{"compound": "monoclinic ZrO₂", "system": "complex of substitutional Cl on the O site and substitutional Y on the Zr site, q = -1, S = 1/2, 3-fold coordinated O site with a mean Zr–O distance of 2.09 Å, approximate C1 symmetry", "method": "DFT-HSE06", "total chlorine spin population [electrons]": 0.01, "total oxygen spin population [electrons]": 0.28, "total yttrium spin population [electrons]": 0.00, "total zirconium spin population [electrons]": 0.70}